How well do first-principles methods describe corundum-type Mn2O3 (R-3c)?

Lattice constant c. Calculations give 13.77 Å with DFT (r2SCAN) and 13.99 Å with DFT-PBE. Experiment gives 14.12 Å (corundum).

Lattice constant a. Calculations give 5.053 Å with DFT (r2SCAN) and 4.999 Å with DFT-PBE. Measurements give 5.04 Å (corundum).